Computed values

At the HSE06 hybrid DFT level, Ba3CaGe2O6 (P-3m1) shows a computed energy band gap of 3.0 eV.
At the HSE06 hybrid DFT level, Ag3PO4 (C2/c) shows a computed energy band gap of 1.8 eV.